Simulation summary

At the LAK on r²SCAN geometries level, an O atom (bonded to 3 Ga; 3.40 Å from the defect) at an O vacancy holding one H (charge -1; as H on metal; the missing O was bonded to 3 Ga and 1 Zn; nearest metals Ga at 1.5 Å, Ga at 1.8 Å, Zn at 2.2 Å, Ga at 2.4 Å and Zn at 3.4 Å) in amorphous In-Ga-Zn oxide (In:Ga:Zn = 1:4:1) (remark: such values missed their lab check; a learned potential made the glass; it may ionize in a larger cell; metals trap two of the electrons, and in HSE06 such forms are almost never as stable as charge +1) shows a ¹⁷O quadrupolar coupling constant C_Q of 4.69 MHz. According to r²SCAN with semicore states, an O atom (bonded to 2 In and 1 Ga at 1.82 to 2.19 Å) in In-Ga-Zn oxide (amorphous, 3:2:1 metal atomic ratio) (defect-free, quenched sample 8) (remark: such values missed their lab check; a learned potential made the glass) has a ¹⁷O quadrupolar coupling constant C_Q of 5.75 MHz. According to r2SCAN, an O atom (bonded to 2 Ga and 1 Zn; 3.78 Å from the defect) at interstitial H (charge -1; as H on metal; nearest metals Ga at 1.6 Å, Ga at 2.7 Å, Ga at 3.2 Å, Ga at 3.2 Å and Zn at 3.4 Å) in amorphous Ga-Zn-O with Ga:Zn = 5:1 (remark: such values missed their lab check; a learned potential made the glass; usually not the lowest form at this charge; includes a lasting rearrangement of the glass) has a ¹⁷O quadrupolar coupling constant C_Q of 4.78 MHz and an EFG asymmetry parameter η of 0.56. At the LAK on r²SCAN geometries level, an O atom (bonded to 1 In, 1 Ga and 1 Zn; 2.86 Å from the defect) at an O vacancy holding one H (charge -1; as H on metal; the missing O was bonded to 2 In, 1 Ga and 1 Zn; nearest metals In at 2.1 Å, Zn at 2.1 Å, Ga at 2.3 Å, In at 2.9 Å and Ga at 3.4 Å) in In-Ga-Zn oxide (amorphous, 2:3:1 metal atomic ratio) (remark: such values missed their lab check; a learned potential made the glass; it may ionize in a larger cell; metals trap two of the electrons, and in HSE06 such forms are almost never as stable as charge +1) shows a ¹⁷O quadrupolar coupling constant C_Q of 3.79 MHz. According to LAK on r²SCAN geometries, an O atom (bonded to 3 In and 1 Ga at 2.10 to 2.24 Å) in amorphous In-Ga-O with In:Ga = 2:1 (defect-free, quenched sample 5) (remark: such values missed their lab check; a learned potential made the glass) has a ¹⁷O quadrupolar coupling constant C_Q of 2.55 MHz. At the LAK on r²SCAN geometries level, an O atom (bonded to 2 In and 1 Ga; 1.60 Å from the defect) at interstitial H (charge -1; as a hydroxyl; nearest metals Ga at 2.3 Å, Ga at 2.5 Å, In at 2.5 Å, In at 3.2 Å and In at 3.2 Å) in amorphous In-Ga oxide (In:Ga = 1:1) (remark: such values missed their lab check; a learned potential made the glass; metals trap two of the electrons, and in HSE06 such forms are almost never as stable as charge +1; includes a lasting rearrangement of the glass; the sign means little, as η is near 1) shows a ¹⁷O quadrupolar coupling constant C_Q of -2.58 MHz. At the r2SCAN level, an O atom (bonded to 3 Ga; 2.67 Å from the defect) at an O vacancy with one H 2.6 Å away (charge -1; as H on metal; the missing O was bonded to 4 Ga; the metals nearest to the vacant site are Ga at 1.5 Å, Ga at 1.8 Å, Ga at 2.3 Å, Ga at 2.3 Å and Ga at 3.3 Å) in amorphous Ga2O3 (remark: such values missed their lab check; a learned potential made the glass; metals trap two of the electrons) shows a ¹⁷O quadrupolar coupling constant C_Q of 6.21 MHz and an EFG asymmetry parameter η of 0.36. At the LAK on r²SCAN geometries level, an O atom (bonded to 3 In and 1 Zn; 3.17 Å from the defect) at an O vacancy holding one H (charge +1; as H on metal; the missing O was bonded to 3 In; nearest metals In at 2.0 Å, In at 2.3 Å, In at 2.4 Å, In at 3.1 Å and In at 3.2 Å) in amorphous In-Zn-O with In:Zn = 2:1 (remark: such values missed their lab check; a learned potential made the glass; the structure isn't a minimum in HSE06) shows a ¹⁷O quadrupolar coupling constant C_Q of -2.06 MHz. At the r²SCAN with semicore states level, an O atom (bonded to 2 Ga and 1 Zn at 1.82 to 2.09 Å) in amorphous Ga-Zn-O with Ga:Zn = 2:1 (defect-free, quenched sample 3) (remark: such values missed their lab check; a learned potential made the glass) shows a ¹⁷O quadrupolar coupling constant C_Q of 5.16 MHz. According to LAK on r²SCAN geometries, an O atom (bonded to 3 Ga; 3.37 Å from the defect) at interstitial H (charge +1; as a hydroxyl; nearest metals Zn at 2.5 Å, Ga at 2.5 Å, Ga at 2.5 Å, Ga at 2.6 Å and Zn at 2.8 Å) in amorphous Ga-Zn-O with Ga:Zn = 1:1 (remark: such values missed their lab check; a learned potential made the glass; includes a lasting rearrangement of the glass) has a ¹⁷O quadrupolar coupling constant C_Q of 5.94 MHz. According to r2SCAN, an O atom (neighbours Ga at 1.86 Å (which has 4 O), Ga at 1.90 Å (5 O), In at 2.07 Å (5 O); 3.8 Å from the defect) at an O vacancy (charge 0; the missing O was bonded to 1 In and 2 Ga; nearest metals Ga at 1.7 Å, In at 1.8 Å, Ga at 2.4 Å, Ga at 3.4 Å and Ga at 3.4 Å) in amorphous In-Ga oxide (In:Ga = 1:2) (remark: such values missed their lab check; a learned potential made the glass; it may ionize in a larger cell) has a ¹⁷O quadrupolar coupling constant C_Q of 5.24 MHz and an EFG asymmetry parameter η of 0.12. At the r²SCAN with semicore states level, an O atom (bonded to 1 In and 2 Ga at 1.81 to 2.10 Å) in amorphous In-Ga oxide (In:Ga = 1:5) (defect-free, quenched sample 7) (remark: such values missed their lab check; a learned potential made the glass) shows a ¹⁷O quadrupolar coupling constant C_Q of 4.96 MHz. At the LAK on r²SCAN geometries level, an O atom (bonded to 4 Zn; 3.41 Å from the defect) at interstitial H (charge -1; as H on metal; nearest metals Zn at 1.6 Å, Zn at 1.9 Å, In at 2.2 Å, Zn at 3.0 Å and In at 3.4 Å) in amorphous In-Zn oxide (In:Zn = 1:2) (remark: such values missed their lab check; a learned potential made the glass; usually not the lowest form at this charge) shows a ¹⁷O quadrupolar coupling constant C_Q of 3.24 MHz. At the r²SCAN with semicore states level, an O atom (bonded to 3 In and 1 Ga at 2.04 to 2.18 Å) in amorphous In-Ga-O with In:Ga = 3:1 (defect-free, quenched sample 7) (remark: such values missed their lab check; a learned potential made the glass) shows a ¹⁷O quadrupolar coupling constant C_Q of 1.13 MHz. According to r2SCAN, an O atom (bonded to 2 In and 2 Zn; 3.16 Å from the defect) at interstitial H (charge -1; as H on metal; nearest metals Zn at 1.7 Å, Zn at 1.7 Å, Zn at 2.9 Å, Zn at 3.1 Å and Zn at 3.2 Å) in amorphous In-Zn-O with In:Zn = 1:5 (remark: such values missed their lab check; a learned potential made the glass; usually not the lowest form at this charge; the sign means little, as η is near 1) has a ¹⁷O quadrupolar coupling constant C_Q of 2.55 MHz and an EFG asymmetry parameter η of 0.90.